Simulation summary

When As₂OS₂ (space group P1) is calculated with SevenNet-0+D3(BJ) (machine-learned potential), the formation energy from the elements is -0.50 eV/atom.

When ZrTi₂Pd₃GeSi₂ (space group Cm) is calculated with SevenNet-l3i5 (machine-learned potential), the formation energy from the elements is -0.67 eV/atom.